Calculated properties

We ran BLYP on NiZn2Si (space group I4/mmm) (on the lattice of NiCu2Si) and found that its calculated electronic band gap is 0.00 eV.
We ran PBEsol on rhombohedral Fe3Ag3O4 (space group R-3m, No. 166) (same cell size and shape as Ag3Au3O4) (remark: without LO-TO splitting) and found that its highest optical phonon frequency at Γ is 541 cm^-1.
We ran LDA on tetragonal Li3Zn (space group I4/mmm, No. 139) and found that its mean atomic volume is 14.8 A^3/atom.
We ran r2SCAN+D3(BJ) on Cd4Hg2Se2Te3S (space group C2) and found that its direction-averaged hole mass mh (harmonic mean) is 0.146 m_0 and its formation energy referenced to the Imm2 phases of Cd2HgSeTe2 and Cd2HgSeS2 is 16.15 meV per atom.
We ran LAK on tetragonal Ba2Sb (space group I4/mmm, No. 139) ([110] axis strained uniaxially by -0.5%) (remark: doubtful) and found that its electronic density of states near the Fermi level (within about 0.2 eV) is 0.417 states/eV per atom.
We ran PET-MAD-S 1.6 (machine-learned potential) on Ti4PdPt3Ge4 (space group P-43m) and found that its mean atomic volume is 17.5 A^3/atom.
We ran PBEsol on tetragonal AgCu2AsO4 (space group I-42m, No. 121) and found that its formation energy per atom is -0.62 eV/atom.
We ran GAM on tetragonal La2Zn2PSbO2 (space group P4mm, No. 99) (uniaxial [100] strain of +3%, laterally clamped) (remark: without LO-TO splitting) and found that its highest optical phonon frequency at Γ is 374 cm^-1.
We ran r2SCAN+SOC on orthorhombic W4MoC5 (space group Amm2, No. 38) and found that its formation energy per atom is -0.21 eV/atom.
When orthorhombic GaAlBN3 (space group Imm2, No. 44) is calculated with PBEsol, the lowest q = 0 optical phonon frequency ν_opt (minus sign if imaginary) is 202.6 cm^-1, the average electronic part of the relative permittivity is 5.193, the Tr(κL)/3 at 300 K is 43.82 W m-1 K-1, the κl,avg (300 K, no isotope scattering) is 45.32 W m-1 K-1 and the directionally averaged long-wavelength refractive index is 2.279.
When hexagonal TiB2 is calculated with PBEsol+DMFT, the calculated electronic band gap is 0.00 eV. As measured, it has a band gap of 0 eV (a metal, no gap).
We ran PBEsol on rhombohedral In4Al3N6As (space group R3m, No. 160) and found that its calculated electronic band gap is 0.00 eV.
When GaAl2Sb3 (space group C222) is calculated with PBEsol, the calculated minimum direct energy gap is 0.707 eV.
We ran PBEsol on monoclinic Na2Al2P2S (space group C2/m, No. 12) (remark: doubtful) and found that its effective mass of electrons is 0.53 m_0.
We ran MACE-MPA-0 (machine-learned potential) on tetragonal BaTiSe3 (space group P4mm, No. 99) (remark: without LO-TO splitting) and found that its highest optical phonon frequency at Γ is 283 cm^-1.
We ran PBEsol on orthorhombic NbMoSiGe (space group Pmm2, No. 25) and found that its formation energy per atom is -0.28 eV/atom.